First-principles data

| formula | space group | functional | compression modulus [GPa] |
|---|---|---|---|
| MgCu4Sn-type YMgNi4 | - | DFT-r2SCAN | 133 |
| trigonal CeGa2H2 | P-3m1, trigonal | DFT-r2SCAN | 72 |
| tetragonal ScCo4Ge6 | I-42m, tetragonal | DFT-r2SCAN | 148 |
| monoclinic Sc3NiSi3 | C2/m, monoclinic | DFT-r2SCAN | 119 |
| rock-salt ScAs | Fm-3m | DFT-r2SCAN | 92 |
| BaCdS2 | Pmc21 | r2SCAN+rVV10 | 43 |
| Ba(BF4)2 | C2/m | DFT-r2SCAN | 43 |
| rhombohedral BaGe7P12 | R-3, rhombohedral | DFT-r2SCAN | 50 |
| trigonal SrCa2Sb2 | P-3m1, trigonal | DFT-r2SCAN | 33 |
| cubic LiCuTe | F-43m, cubic | DFT-r2SCAN | 58 |
| hexagonal YTiB4 | P6/mmm, hexagonal | DFT-r2SCAN | 206 |
| CaNi2GeAs | I4mm | DFT-r2SCAN | 98 |
| chalcopyrite CaGeN2 | - | DFT-r2SCAN | 126 |
| tetragonal BaLa2MnS5 | I4/mcm, tetragonal | DFT-r2SCAN | 59 |
| orthorhombic MoCoB | Pnma, orthorhombic | DFT-PBEsol | 333 |
| orthorhombic Sc4BiS2 | Cmcm, orthorhombic | DFT-r2SCAN | 88 |
| monoclinic Sc2Zr2Co2In5 | P2/m, monoclinic | DFT-r2SCAN | 86 |
| rhombohedral K2Ti(OH)6 | R-3, rhombohedral | DFT-r2SCAN | 41 |
| orthorhombic KCu2S3 | Cmcm, orthorhombic | DFT-r2SCAN | 33 |
| orthorhombic Y2Cu2O5 | Pna21, orthorhombic | r2SCAN+U | 130 |
| monoclinic V3WMo | C2/m, monoclinic | DFT-r2SCAN | 232 |
| tetragonal Co5Sn7 | I4mm, tetragonal | DFT-r2SCAN | 98 |
| monoclinic FePSe | P21/c, monoclinic | DFT-r2SCAN | 147 |
| Mg2Rh3Si | R-3m | DFT-r2SCAN | 158 |